Calculated properties

formula; space group; theory; remark; result
Ni2ZnAl; P4/mmm; r²SCAN; -; "average partial charge on nickel by Bader partitioning -1.07 e; average partial charge on zinc by Bader partitioning 0.20 e; average partial charge on aluminum by Bader partitioning 1.93 e"
EuAuP; P63/mmc; r²SCAN; -; "interband imaginary permittivity ε″ at 0.5 eV 32; interband imaginary permittivity ε″ at 0.75 eV 23; interband imaginary permittivity ε″ at 1 eV 14; interband imaginary permittivity ε″ at 1.25 eV 7.7; interband imaginary permittivity ε″ at 1.5 eV 7.4; interband imaginary permittivity ε″ at 2 eV 11"
BaPdCl4; Pbcn; r2SCAN+rVV10; -; electron band mass 1.40 m_e
SnIrHf; P-62m, #189; r²SCAN; -; "interband imaginary permittivity ε″ at 0.5 eV 1.1; interband imaginary permittivity ε″ at 0.75 eV 6.7; interband imaginary permittivity ε″ at 1 eV 14; interband imaginary permittivity ε″ at 1.25 eV 13; interband imaginary permittivity ε″ at 1.5 eV 20; interband imaginary permittivity ε″ at 2 eV 18"
BaAu2GeSe2S2; C2; r2SCAN+rVV10; -; enthalpy of formation -0.8 eV atom⁻¹
thallium(I) chromate; C2/m, #12; r²SCAN; -; "hole effective mass mh* at 11° to the [101] axis 1.1 m_e; hole effective mass along the b axis 2.0 m_e; hole effective mass mh* at 2° to the [10−1] axis 3.0 m_e"
SrNp2F11; Ibam; r²SCAN; -; "unsigned on-site spin magnetic moment (Np, w/ SOC) 2.02 μ_B; net spin magnetic moment including spin–orbit interaction 4.73 μB per formula unit"
CuEr2Ge4O12; P-1, #2; HSE06; 4f levels left out; computed VBM–CBM gap 4.3 eV